DFT-LDA predicts that Ag4Y4SeS3Te4 (space group #8) (remark: doubtful: it includes the strain energy of another functional's geometry) has an enthalpy of mixing ΔH_mix from the R-3m end members YAgSeTe and YAgSTe of 3.508 meV/atom. r2SCAN0 gives Ag2Y2SeSTe2 (space group #8) (remark: doubtful: it includes the strain energy of another functional's geometry) an enthalpy of mixing ΔH_mix from the R-3m end members YAgSeTe and YAgSTe of 8.781 meV/atom.